DFT results

Au3Ag7Al [P3], neutral Ag vacancy (next to 9 Ag and 3 Au), 33-atom cell; GGA-PBEsol; density of states within about 0.4 eV of the Fermi level 0.290 states/eV per atom
ZrCr6Ge6 [P6/mmm], neutral Ge vacancy (site 1 of 3), 39-atom cell; GGA-PBEsol; density of states within about 0.4 eV of the Fermi level 0.825 states/eV per atom
C2SnZr3 MAX phase, neutral zirconium vacancy (6-fold site), 36-atom host supercell; r2SCAN+SOC; density of states within about 0.4 eV of the Fermi level 0.289 states/eV per atom
MgPt2Zr [No. 63]; r²SCAN; density of states within about 0.4 eV of the Fermi level 0.522 states/eV per atom
RuAl6 [Cmcm]; optB88-vdW; density of states within about 0.4 eV of the Fermi level 0.277 states/eV per atom
AlAs2Ga3N2 [No. 156], tellurium atom occupying an arsenic lattice site (next to 4 Ga), x_Te = 12.5%; SCAN (remark: doubtful: the cell isn't fully relaxed); density of states within about 0.4 eV of the Fermi level 0.102 states/eV per atom
C2InSiZr4 [No. 187], neutral interstitial carbon, 32-atom host supercell; GGA-PBEsol; density of states within about 0.4 eV of the Fermi level 0.343 states/eV per atom
V15Ru [Pm-3m]; HSE06; density of states within about 0.4 eV of the Fermi level 1.165 states/eV per atom
AlMoN2Ta2 [No. 11], neutral aluminum antisite on the tantalum site (site 2 of 2), 24-atom host supercell; GGA-PBEsol; density of states within about 0.4 eV of the Fermi level 0.268 states/eV per atom
BiPd2Sr [No. 166], neutral interstitial palladium, 32-atom host supercell; r²SCAN; density of states within about 0.4 eV of the Fermi level 0.427 states/eV per atom
CHfNbSn [No. 164]; mBEEF; density of states within about 0.4 eV of the Fermi level 0.375 states/eV per atom
Al5RhTi [No. 123]; mBEEF; density of states within about 0.4 eV of the Fermi level 0.365 states/eV per atom
Mg2Pd [I41/amd], neutral Mg vacancy (6-fold site), 48-atom cell; r2SCAN+SOC; density of states within about 0.4 eV of the Fermi level 0.372 states/eV per atom
CuO [No. 131]; BEEF-vdW; density of states within about 0.4 eV of the Fermi level 0.576 states/eV per atom
Ag2BaZn2 [No. 69]; r2SCAN+SOC; density of states within about 0.4 eV of the Fermi level 0.467 states/eV per atom
BaInBi4 [F-43m]; GGA-PBEsol; density of states within about 0.4 eV of the Fermi level 0.491 states/eV per atom
Sn2Ta [No. 151], neutral tin vacancy, 27-atom host supercell; r²SCAN; density of states within about 0.4 eV of the Fermi level 0.396 states/eV per atom
Pd4Sb3SnSr2 [No. 115], neutral oxygen interstitial defect, 30-atom host supercell; MS-B86bl; density of states within about 0.4 eV of the Fermi level 0.448 states/eV per atom
Pd5V [No. 65]; BEEF-vdW; density of states within about 0.4 eV of the Fermi level 1.137 states/eV per atom; spin polarisation near the Fermi level 36.35 %; largest spin moment on one atom 1.079 μB
GaSiZr4 [No. 97], neutral zirconium vacancy, 24-atom host supercell; GGA-PBEsol; density of states within about 0.4 eV of the Fermi level 0.951 states/eV per atom
BiIn6Sb2Se3 [No. 12]; GGA-PBEsol; density of states within about 0.4 eV of the Fermi level 0.338 states/eV per atom; shear modulus (Hill average) 26.46 GPa; Young's modulus (Hill average) 68.82 GPa; highest zone-centre vibration of the computed cell 163.9 cm⁻¹; Poisson's ratio (Hill average) 0.300; longitudinal speed of sound in a polycrystal 3.576 km/s
Ga2AlAs3 [F222]; OFR2; density of states within about 0.4 eV of the Fermi level 0.337 states/eV per atom
Ta4AuC3 [P63/mmc]; GGA-PBEsol; density of states within about 0.4 eV of the Fermi level 0.383 states/eV per atom
AlAu [No. 63]; GGA-PBEsol; density of states within about 0.4 eV of the Fermi level 0.252 states/eV per atom